First-principles data

| formula | case | functional | remark | Mo 3d5/2 core-level binding energy relative to E<sub>F</sub> (calibrated against one experimental peak) [eV] | ΔE<sub>B</sub>(Mo 3d5/2) relative to the substrate line [eV] | Mo 3d5/2 BE shift from the substrate line (initial-state part only) [eV] | Mo 3d5/2 final-state shift vs. the substrate line [eV] |
|---|---|---|---|---|---|---|---|
| adsorbate-free Mo (110) facet | Mo atom (in Cl3MoO; bonded to O and 3 Cl, and to 3 Mo of the surface) of the adsorbed product of the step MoOCl4 → MoOCl3* + Cl*, coverage 0.89 × 10¹⁴ cm⁻² | r2SCAN ΔSCF on r2SCAN+rVV10 geometries | its lab check passed, but had no case like this; the product may have lower forms; less sure for a transition metal in a compound | 228.62 | 0.72 | 0.76 | -0.04 |